Computed values

When Nb5V2 (1 0 5) in I4/mmm is calculated with r2SCAN, the surface energy γ is 2.25 J/m^2.

When the (112) surface of Cu5Sn2Te7 in C2 is calculated with RPBE, the surface energy γ is 0.21 J/m^2.

When Ba8AuTa7O16N8 (0 1 0) in P4mm is calculated with r2SCAN, the surface energy γ is 1.01 J/m^2.

When SrPd2Al5 (0 0 1) in Immm is calculated with r2SCAN, the surface energy γ is 1.29 J/m^2.

We ran r2SCAN+rVV10 on the (1 0 0) surface plane of potassium bisulfide (KSH) in P2_1/m and found that its surface energy γ is 0.27 J/m^2.

We ran r2SCAN on α-ThSi2-type strontium disilicide (1 0 1) and found that its surface energy γ is 0.77 J/m^2.

We ran r2SCAN on Sc4AgAlSi4 (1 2 0) in P4/m and found that its surface energy γ is 1.45 J/m^2.

We ran r2SCAN on TiPdSi (1 0 1) in Pnma and found that its surface energy γ is 2.26 J/m^2.

When the (102) surface of Ca3Au3In in Pnma is calculated with r2SCAN, the surface energy γ is 0.84 J/m^2.

When the (010) surface of HgCd3Se4 in Pmn21 is calculated with r2SCAN+rVV10, the surface energy γ is 0.35 J/m^2.

We ran r2SCAN on spinel dimagnesium silicate (1 0 0) and found that its surface energy γ is 1.61 J/m^2.

When the (121) surface of MgCdSn2As4 in I-4 is calculated with r2SCAN, the surface energy γ is 0.65 J/m^2.

When the (10-11) surface of CsMo3Cl7 in P-31c is calculated with r2SCAN+rVV10, the surface energy γ is 0.21 J/m^2.

We ran r2SCAN+rVV10 on ordered Sn0.5Ge0.5O2 (3 0 2) in P-42_1m and found that its surface energy γ is 1.47 J/m^2.

We ran r2SCAN on PdAu3 (1 1 1) in I4/mmm and found that its surface energy γ is 1.20 J/m^2.

We ran r2SCAN+rVV10 on the (001) surface of InSbSe in Pnma and found that its surface energy γ is 0.17 J/m^2.